Computed values

Task: estimate the r2SCAN meta-GGA result for Ba2Sr8In (C2/m, no. 12).
Answer: 5p-projected electron count per Ba site in the occupied bands 6.0, mean energy of the filled barium 5p states measured from the Fermi level -14.66 eV, 5s-projected electron count per In site in the occupied bands 1.7, mean energy of the filled indium 5s states measured from the Fermi level -5.07 eV, 5p-projected electron count per In site in the occupied bands 3.7 and mean energy of the filled indium 5p states measured from the Fermi level -1.00 eV

Q: What does r2SCAN meta-GGA give for La2Pd5Ga (I4mm)?
A: The 5d-projected electron count per La site in the occupied bands is 1.9, the mean energy of the filled lanthanum 5d states measured from the Fermi level is -3.07 eV, the 4f-projected electron count per La site in the occupied bands is 0.2, the mean energy of the filled lanthanum 4f states measured from the Fermi level is -2.62 eV, the 4d-projected electron count per Pd site in the occupied bands is 9.3 and the mean energy of the filled palladium 4d states measured from the Fermi level is -3.30 eV.

Q: What does r2SCAN+rVV10 give for C9H10NO12Tb (P-1, no. 2)?
A: The 2p-projected electron count per C site in the occupied bands is 2.2, the barycentre of the filled part of the C 2p band referenced to the valence band edge Ev is -5.21 eV, the 2p-projected electron count per O site in the occupied bands is 4.8 and the barycentre of the filled part of the O 2p band referenced to the valence band edge Ev is -3.07 eV.

Q: What does r2SCAN+rVV10 give for CsTl3Br4 (Cmmm)?
A: The 5p-projected electron count per Cs site in the occupied bands is 6.0, the barycentre of the filled part of the Cs 5p band referenced to the valence band edge Ev is -7.23 eV, the 6s-projected electron count per Tl site in the occupied bands is 2.0, the barycentre of the filled part of the Tl 6s band referenced to the valence band edge Ev is -3.70 eV, the 6p-projected electron count per Tl site in the occupied bands is 0.8 and the 4p-projected electron count per Br site in the occupied bands is 5.5.

Task: estimate the r2SCAN meta-GGA result for Ca3CuRhO6 (C2/c, no. 15).
Answer: 3d-projected electron count per Cu site in the occupied bands 9.2, barycentre of the filled part of the Cu 3d band referenced to the valence band edge Ev -2.84 eV, 4d-projected electron count per Rh site in the occupied bands 7.0, barycentre of the filled part of the Rh 4d band referenced to the valence band edge Ev -3.52 eV, 2p-projected electron count per O site in the occupied bands 5.2 and barycentre of the filled part of the O 2p band referenced to the valence band edge Ev -3.28 eV

Q: What does r2SCAN+rVV10 give for BaCaAgBi (F-43m, no. 216)?
A: The 6p-projected electron count per Bi site in the occupied bands is 4.7 and the barycentre of the filled part of the Bi 6p band referenced to the valence band edge Ev is -2.14 eV.

Q: What does r2SCAN meta-GGA give for Ca2PdNbO6 (P2_1/m, no. 11)?
A: The 4d-projected electron count per Pd site in the occupied bands is 8.2, the barycentre of the filled part of the Pd 4d band referenced to the valence band edge Ev is -3.45 eV, the 4d-projected electron count per Nb site in the occupied bands is 2.6, the barycentre of the filled part of the Nb 4d band referenced to the valence band edge Ev is -5.02 eV, the 2p-projected electron count per O site in the occupied bands is 5.0 and the barycentre of the filled part of the O 2p band referenced to the valence band edge Ev is -3.51 eV.

Q: What does r2SCAN meta-GGA give for scheelite-type lanthanum arsenate?
A: The 5d-projected electron count per La site in the occupied bands is 1.0, the barycentre of the filled part of the La 5d band referenced to the valence band edge Ev is -2.74 eV, the 4f-projected electron count per La site in the occupied bands is 0.2, the barycentre of the filled part of the La 4f band referenced to the valence band edge Ev is -1.70 eV, the 4s-projected electron count per As site in the occupied bands is 0.5 and the barycentre of the filled part of the As 4s band referenced to the valence band edge Ev is -7.80 eV.

Task: estimate the r2SCAN meta-GGA result for CsSn2(AsO4)3 (R-3c, no. 167).
Answer: 5p-projected electron count per Cs site in the occupied bands 6.0, barycentre of the filled part of the Cs 5p band referenced to the valence band edge Ev -5.00 eV, 5s-projected electron count per Sn site in the occupied bands 0.6, barycentre of the filled part of the Sn 5s band referenced to the valence band edge Ev -7.34 eV, 5p-projected electron count per Sn site in the occupied bands 0.9 and barycentre of the filled part of the Sn 5p band referenced to the valence band edge Ev -4.70 eV

Q: What does r2SCAN meta-GGA give for ZrGaH (Pnma)?
A: The 1s-projected electron count per H site in the occupied bands is 1.0 and the mean energy of the filled hydrogen 1s states measured from the Fermi level is -6.28 eV.

Q: What does r2SCAN+rVV10 give for Ba8RhAu2 (C2/m, no. 12)?
A: The 5p-projected electron count per Ba site in the occupied bands is 6.0, the mean energy of the filled barium 5p states measured from the Fermi level is -14.47 eV, the 4d-projected electron count per Rh site in the occupied bands is 9.1, the mean energy of the filled rhodium 4d states measured from the Fermi level is -1.83 eV, the 5d-projected electron count per Au site in the occupied bands is 9.8 and the mean energy of the filled gold 5d states measured from the Fermi level is -5.09 eV.

Q: What does r2SCAN+rVV10 give for In2ZrF6 (P-3m1, no. 164)?
A: The 2p-projected electron count per F site in the occupied bands is 5.5 and the barycentre of the filled part of the F 2p band referenced to the valence band edge Ev is -6.15 eV.

Q: What does r2SCAN meta-GGA give for Ag5InGa2 (Immm)?
A: The 4s-projected electron count per Ga site in the occupied bands is 1.4, the mean energy of the filled gallium 4s states measured from the Fermi level is -6.29 eV, the 4p-projected electron count per Ga site in the occupied bands is 2.4 and the mean energy of the filled gallium 4p states measured from the Fermi level is -3.74 eV.

Q: What does r2SCAN meta-GGA give for Sc2FeSn2 (C2/m, no. 12)?
A: The 3d-projected electron count per Sc site in the occupied bands is 1.9, the mean energy of the filled scandium 3d states measured from the Fermi level is -1.63 eV, the 3d-projected electron count per Fe site in the occupied bands is 6.8, the mean energy of the filled iron 3d states measured from the Fermi level is -2.39 eV, the 5s-projected electron count per Sn site in the occupied bands is 1.4 and the mean energy of the filled tin 5s states measured from the Fermi level is -7.98 eV.

Task: estimate the r2SCAN meta-GGA result for RbKHF (R3m, no. 160).
Answer: 4p-projected electron count per Rb site in the occupied bands 6.0, barycentre of the filled part of the Rb 4p band referenced to the valence band edge Ev -10.26 eV, 3p-projected electron count per K site in the occupied bands 6.0, barycentre of the filled part of the K 3p band referenced to the valence band edge Ev -12.76 eV, 1s-projected electron count per H site in the occupied bands 1.6 and barycentre of the filled part of the H 1s band referenced to the valence band edge Ev -0.23 eV

Task: estimate the r2SCAN+rVV10 result for C4H6FO6Tb (C2/m).
Answer: 5d-projected electron count per Tb site in the occupied bands 1.1, barycentre of the filled part of the Tb 5d band referenced to the valence band edge Ev -3.59 eV, 1s-projected electron count per H site in the occupied bands 0.6, barycentre of the filled part of the H 1s band referenced to the valence band edge Ev -5.19 eV, 2p-projected electron count per C site in the occupied bands 2.3 and barycentre of the filled part of the C 2p band referenced to the valence band edge Ev -5.22 eV

Task: estimate the r2SCAN+U result for NiAu2GeO4 (P2/m).
Answer: 4p-projected electron count per Ge site in the occupied bands 0.9, barycentre of the filled part of the Ge 4p band referenced to the valence band edge Ev -7.16 eV, 2p-projected electron count per O site in the occupied bands 5.0 and barycentre of the filled part of the O 2p band referenced to the valence band edge Ev -5.42 eV

Task: estimate the r2SCAN meta-GGA result for PdRhTiSe4 (Cm, no. 8).
Answer: 4p-projected electron count per Se site in the occupied bands 4.4 and mean energy of the filled selenium 4p states measured from the Fermi level -3.89 eV

Task: estimate the r2SCAN+rVV10 result for Pb3Bi2Te6 (R-3m, no. 166).
Answer: 6s-projected electron count per Pb site in the occupied bands 1.9, barycentre of the filled part of the Pb 6s band referenced to the valence band edge Ev -7.68 eV, 6p-projected electron count per Pb site in the occupied bands 1.8, 6s-projected electron count per Bi site in the occupied bands 2.0, barycentre of the filled part of the Bi 6s band referenced to the valence band edge Ev -10.88 eV and 6p-projected electron count per Bi site in the occupied bands 2.6

Q: What does r2SCAN+U give for Rb3Y2PuO6 (C2/m, no. 12)?
A: The 4p-projected electron count per Rb site in the occupied bands is 5.9, the barycentre of the filled part of the Rb 4p band referenced to the valence band edge Ev is -12.55 eV, the 4d-projected electron count per Y site in the occupied bands is 1.2, the barycentre of the filled part of the Y 4d band referenced to the valence band edge Ev is -4.08 eV, the 6d-projected electron count per Pu site in the occupied bands is 1.2 and the barycentre of the filled part of the Pu 6d band referenced to the valence band edge Ev is -4.17 eV.

Task: estimate the r2SCAN meta-GGA result for La3Y4In4 (Immm, no. 71).
Answer: 5d-projected electron count per La site in the occupied bands 2.0, mean energy of the filled lanthanum 5d states measured from the Fermi level -1.34 eV, 4f-projected electron count per La site in the occupied bands 0.1, mean energy of the filled lanthanum 4f states measured from the Fermi level -0.84 eV, 4d-projected electron count per Y site in the occupied bands 1.9 and mean energy of the filled yttrium 4d states measured from the Fermi level -1.37 eV

Task: estimate the r2SCAN meta-GGA result for SrVOSe2 (C2/m, no. 12).
Answer: 3d-projected electron count per V site in the occupied bands 3.4, mean energy of the filled vanadium 3d states measured from the Fermi level -2.30 eV, 2p-projected electron count per O site in the occupied bands 5.0, mean energy of the filled oxygen 2p states measured from the Fermi level -3.69 eV, 4p-projected electron count per Se site in the occupied bands 4.8 and mean energy of the filled selenium 4p states measured from the Fermi level -2.48 eV

Q: What does r2SCAN meta-GGA give for Pr2Ni3Ge5 (Ibam, no. 72)?
A: The 4p-projected electron count per Ge site in the occupied bands is 2.8 and the mean energy of the filled germanium 4p states measured from the Fermi level is -3.65 eV.

Task: estimate the r2SCAN meta-GGA result for FeRhIr2 (Pmm2).
Answer: 3d-projected electron count per Fe site in the occupied bands 6.5, mean energy of the filled iron 3d states measured from the Fermi level -3.53 eV, 4d-projected electron count per Rh site in the occupied bands 8.3, mean energy of the filled rhodium 4d states measured from the Fermi level -3.18 eV, 5d-projected electron count per Ir site in the occupied bands 7.9 and mean energy of the filled iridium 5d states measured from the Fermi level -3.80 eV